Calculated properties

formula  symmetry  functional  result
GeInPt  C2/m  r2SCAN  absolute value of the nuclear quadrupole coupling constant of germanium 24.5 MHz; highest nuclear quadrupole resonance frequency of germanium 4.07 MHz
C16H11NOS2  P-1  r2SCAN+rVV10  absolute value of the nuclear quadrupole coupling constant of nitrogen 3.91 MHz; highest nuclear quadrupole resonance frequency of nitrogen 3.37 MHz